the reaction Ti(CH3CH(CH3)O)4* → Ti(CH3CH(CH3)O)3* + CH3CH(CH3)O* on N/Ti-terminated TiN(100) by rev-vdW-DF2 -> length of the breaking Ti-O bond in the transition state 3.66 Å, imaginary frequency of the transition state (magnitude, rigid slab) 49 cm⁻¹, total net Bader charge of the adsorbed species in the TS geometry -0.93 e, ZPE(TS) − ZPE(reactant state) -0.05 eV